O(2×1)/W(110) with threefold-hollow adsorption at θ_O = 0.5, surface W atom (bonded to 2 O and 10 W, and to C of the adsorbate; 1.1 Å below the adsorbate-free surface's top heavy atom) beside the adsorbed product of the step ZnEt2 → ZnEt* + Et*, coverage 0.88 per nm² by r2SCAN ΔSCF on r2SCAN+rVV10 geometries (remark: its lab check passed, but had no case like this; the product may have lower forms) → W 4f7/2 core-level binding energy relative to EF (calibrated against one experimental peak) 31.88 eV, W 4f7/2 CLS relative to the substrate component 0.49 eV, W 4f7/2 XPS shift due to initial-state effects, measured from the substrate's own peak 0.58 eV, final-state relaxation term in BE(W 4f7/2) − BE(substrate W 4f7/2) -0.09 eV